reaction MoCp(CO)2* → Mo(CO)2* + (Cp)* on Mo(110) by r2SCAN+rVV10//rev-vdW-DF2 (remark: this method puts whole depositions too far uphill) => reaction energy (each species adsorbed separately) 0.62 eV
dissociation of adsorbed CH<sub>3</sub>CH(CH<sub>3</sub>)NCH into adsorbed CH<sub>3</sub>C(CH<sub>3</sub>)NCH and H on the Ni/Si-terminated NiSi(111) surface by rev-vdW-DF2 (remark: not checked against measurements) => reaction energy (each species adsorbed separately) -0.09 eV
the reaction Mo(N(CH3)2)2* → Mo(N(CH3)2)* + N(CH3)2* on Si-terminated Mo3Si(110) by rev-vdW-DF2 (remark: this method puts whole depositions too far uphill) => reaction energy (each species adsorbed separately) 0.33 eV
clean (110) facet of W, reaction [CH2O]* + Hf(NMe2)4 → NMe2* + [CH2O]Hf(NMe2)3* (Hf(NMe2)4 = tetrakis(dimethylamido)hafnium) at a full inhibitor layer of trimethoxy(propyl)silane (bound by Si(nPr)(OMe)3 → SiC5H13O2* + CH2O* + ½ H2; 2.0 per nm²), 1.48 nm² cell by r2SCAN+rVV10 (remark: not checked against measurements) => reaction energy (from the separated reactants to the adsorbed products) 0.80 eV
clean (001) surface of silicon with 2×1 periodicity, reaction BH3(g) → BH2* + H* (dissociative adsorption; BH2 goes to the C atom and H to the Si atom) at the two atoms of one dimer (bare Si and bare C), 2.36 nm² cell by HSE06-D3(BJ)//r2SCAN+rVV10 (remark: not checked against measurements) => reaction energy (from the separated reactants to the product) -2.69 eV
otherwise H-covered Si(110), reaction GeH3* → GeH* + H2(g) (elimination from an adsorbed fragment; the group's H leaves with one of its own H atoms) at two bonded surface atoms (Ge-GeH3 and Ge-H), 1.25 nm² cell by rev-vdW-DF2//r2SCAN+rVV10 (remark: not checked against measurements; the surface rearranged as it relaxed) => reaction energy (to the separated products) 1.22 eV, reaction energy (to the adsorbed products, before desorption) 1.18 eV, desorption energy of the gaseous product 0.04 eV
OH-terminated amorphous SiO<sub>2</sub> (4.1 OH/nm²), reaction O-H* + (O)2Al(OiPr)* → (O)3Al* + iPrOH (later ligand exchange; following O-H* + AlMe2(OiPr) → O-AlMe(OiPr)* + CH4 and then O-H* + O-AlMe(OiPr)* → (O)2Al(OiPr)* + CH4; the grafted Al is bonded to two O, one OH and one Si of the surface), 1.45 nm² cell by rev-vdW-DF2//r2SCAN+rVV10 (remark: not checked against measurements; one patch of a glass that a learned potential made) => reaction energy (to the separated products) 2.29 eV, reaction energy (to the separated products, at the best site found) 2.28 eV, reaction energy (to the adsorbed products, before desorption) 0.17 eV, desorption energy of the gaseous product 2.13 eV
bare Ru(0001), reaction [C6H17N2Si]* + HfCp2Cl2 → Cl* + [C6H17N2Si]Hf(C5H5)2Cl* (HfCp2Cl2 = dichlorobis(cyclopentadienyl)hafnium) at a full inhibitor layer of bis(dimethylamino)dimethylsilane (bound by SiMe2(NMe2)2 → SiC6H17N2* + ½ H2; 1.9 per nm²), 1.57 nm² cell by r2SCAN+rVV10 (remark: not checked against measurements) => reaction energy (from the separated reactants to the adsorbed products) 0.33 eV
bare Ir(111) facet, reaction BH3 → BH2* + H* (dissociative adsorption), 1.02 nm² cell by rev-vdW-DF2//r2SCAN+rVV10 (remark: not checked against measurements; other bonds change too) => reaction energy (from the separated reactants to the product) -2.93 eV
otherwise H-covered Si(001)-2×1, reaction SiH3* → SiH* + H2(g) (elimination from an adsorbed fragment; the group's H leaves with one of its own H atoms) at the two atoms of one dimer (Si-SiH3 and Si-H), 2.36 nm² cell by HSE06-D3(BJ)//r2SCAN+rVV10 (remark: not checked against measurements) => reaction energy (to the separated products) 2.08 eV, reaction energy (to the adsorbed products, before desorption) 2.00 eV, desorption energy of the gaseous product 0.08 eV
SiH<sub>2</sub>I<sub>2</sub>* → SiHI<sub>2</sub>* + H* on Si-terminated HfSi(210) (b < c < a) by rev-vdW-DF2 (remark: not checked against measurements; an adsorbate has partly split) => reaction energy (each species adsorbed separately) -0.44 eV
clean (111) facet of Cu, reaction Mo(MeCp)(CO)2(NO) → Mo(MeCp)(CO)2* + NO* (Mo(MeCp)(CO)2(NO) = dicarbonyl(methylcyclopentadienyl)(nitrosyl)molybdenum), 0.88 nm² cell by r2SCAN+rVV10 (remark: not checked against measurements; a structure isn't fully relaxed) => reaction energy (from the separated reactants to the adsorbed products) -1.33 eV
the reaction SiCl2F2* → SiClF2* + Cl* on Ru/Si-terminated CsCl-type RuSi(110) by RPBE//rev-vdW-DF2 (remark: not checked against measurements) => reaction energy (each species adsorbed separately) -0.47 eV
the reaction SiBr3I* → SiBr2I* + Br* on Si-terminated hexagonal MoSi2(10-11) by r2SCAN+rVV10//rev-vdW-DF2 (remark: not checked against measurements; the surface itself rearranges) => reaction energy (each species adsorbed separately) -1.49 eV
dissociation of adsorbed CH<sub>3</sub>CH<sub>2</sub>I into adsorbed CH<sub>3</sub>CHI and H on Rh(111) by rev-vdW-DF2 (remark: not checked against measurements) => reaction energy (each species adsorbed separately) 1.53 eV
reaction Co(tmeda)Cl2* + SiH3* → Co(tmeda)Cl* + SiH3Cl* on Si-terminated CoSi2(111), tmeda: tetramethylethylenediamine by rev-vdW-DF2 (remark: this method puts whole depositions too far uphill) => reaction energy (each species adsorbed separately) -0.19 eV
organosilica glass (SiCOH) with Si:CH3 = 3:2 (model composition Si<sub>27</sub>C<sub>18</sub>O<sub>45</sub>H<sub>54</sub>), reaction Si-O + HCl → Si-Cl + H-O of one molecule with one Si-O bond, lowest found in a search over such bonds by PBE0-D3(BJ) on r2SCAN+rVV10 geometries (remark: the same calculation in r2SCAN+rVV10 missed its lab check on reaction energies; the glass is a bond-switching model) => reaction energy (from the free gas and the empty glass, negative if favourable) -0.23 eV
a-HfO<sub>2</sub> with a surface OH coverage of 6.7 per nm², reaction OH* + aniline → NHPh* + H2O, 1.19 nm² cell by ωB97M-V//r2SCAN+rVV10 (remark: not checked against measurements; one patch of a glass that a learned potential made) => reaction energy (from the separated reactants to the adsorbed products) -0.35 eV, reaction energy (from the separated reactants to the separated products) 0.25 eV, desorption energy of the gaseous product 0.60 eV
the reaction Al(CH2CHCH2)I* → Al(CH2CHCH2)* + I* on Al/Ni-terminated NiAl(110) by RPBE//rev-vdW-DF2 (remark: this method puts whole depositions too far uphill) => reaction energy (each species adsorbed separately) -0.01 eV
the reaction Ta(NH)F4* → TaF4* + NH* on N-terminated ε-TaN(10-11) by RPBE//rev-vdW-DF2 (remark: this method puts whole depositions too far uphill) => reaction energy (each species adsorbed separately) -0.39 eV
bare TiN(100) slab, reaction Ru(EtCp)(dmpd) → Ru(EtCp)* + dmpd* (Ru(EtCp)(dmpd) = (2,4-dimethylpentadienyl)(ethylcyclopentadienyl)ruthenium) at a full inhibitor layer of bis(dimethylamino)dimethylsilane (bound by SiMe2(NMe2)2 → SiC4H12N* + C2H6N*; 1.1 per nm²), less one molecule per cell,, 1.78 nm² cell by r2SCAN+rVV10 (remark: not checked against measurements) => reaction energy (from the separated reactants to the adsorbed products) -1.30 eV
reaction HBr* → Br* + H* on Si-terminated TiSi(210) (axes b < c < a) by RPBE//rev-vdW-DF2 (remark: not checked against measurements) => reaction energy (each species adsorbed separately) -1.16 eV
the reaction cyclo[CH(SiI2)CHCHCHCH]* → (Cp)* + SiI2* on Co/Si-terminated CoSi(100) by r2SCAN+rVV10//rev-vdW-DF2 (remark: not checked against measurements; a bond is so stretched that an adsorbate may be little more than its pieces; the slab's lower magnetic state isn't used) => reaction energy (each species adsorbed separately) 0.16 eV
borophosphosilicate glass with three B and two P to 14 Si (modelled as Si28B6P4O75), reaction P-O + NH3 → P-NH2 + H-O of one molecule with one P-O bond, at one 1.58 Å bond picked as typical, with the attacked P bonded to 4 O, and the leaving O to 1 B and 1 P at an angle of 140° to the bond by PBE0-D3(BJ) on r2SCAN+rVV10 geometries (remark: the same calculation in r2SCAN+rVV10 missed its lab check on reaction energies; the glass is a bond-switching model; other bonds change too) => reaction energy (from the free gas and the empty glass, negative if favourable) -0.16 eV
step in which adsorbed CH<sub>2</sub>CH and adsorbed O react to give adsorbed C<sub>2</sub>H<sub>2</sub> and adsorbed OH on Pt(111) by optB88-vdW//rev-vdW-DF2 (remark: not checked against measurements) => reaction energy (each species adsorbed separately) 0.05 eV
reaction CH<sub>2</sub>CN* → CH<sub>2</sub>* + CN* on Ni-terminated δ-Ni<sub>2</sub>Si(100) (axes b < a < c) by optB88-vdW//rev-vdW-DF2 (remark: not checked against measurements) => reaction energy (each species adsorbed separately) 0.40 eV
the reaction AlI3* + CoCl2* → AlClI3* + CoCl* on Al/Co-terminated CoAl(110) by rev-vdW-DF2 (remark: this method puts whole depositions too far uphill; an adsorbate has partly split; the program warned about an electronic state) => reaction energy (each species adsorbed separately) 0.51 eV
cleavage of adsorbed SiH<sub>2</sub>Cl into adsorbed SiH<sub>2</sub> and one Cl adatom on the Si-terminated (021) face of TiSi<sub>2</sub> in the C49 structure (lattice constants ordered a < c < b) by RPBE//rev-vdW-DF2 (remark: not checked against measurements) => reaction energy (each species adsorbed separately) -0.11 eV
Cu<sub>2</sub>O(100) with 5.6 bridging OH per 100 Å² (model for the native oxide on copper), reaction C4H9S* + H2 → BuSH + H* at a full inhibitor layer of butanethiol (bound by BuSH + OH* → C4H9S* + H2O; 5.6 per nm²), 1.43 nm² cell by rev-vdW-DF2//r2SCAN+rVV10 (remark: r2SCAN+rVV10 missed its lab check on layers' densities and losses) => reaction energy (from the separated reactants to the adsorbed products) 1.21 eV, reaction energy (from the separated reactants to the separated products) 1.38 eV, desorption energy of the gaseous product 0.17 eV
the reaction Al(N(CH3)2)2* + TaI5* → Al(N(CH3)2)2I* + TaI4* on Al-terminated Al3Ta(110) by rev-vdW-DF2 (remark: this method puts whole depositions too far uphill) => reaction energy (each species adsorbed separately) -1.83 eV